Calculated properties

- CsMoCl6 (space group R3m): r²SCAN+U+rVV10 in-plane (ab) hole effective mass 6.8 m_0, hole mass parallel to the c-axis 16 m_0
- CoNi3Rh3 (space group P63/m): r2SCAN meta-GGA saturation magnetisation μ_0M_s 1.07 T, P(E_F) -68 %